Calculations on the (010) surface of Co2FeN3 (Imm2) with DFT-r2SCAN yield a r2SCAN-calculated energy of nondissociative adsorption of H₂O of -0.80 eV.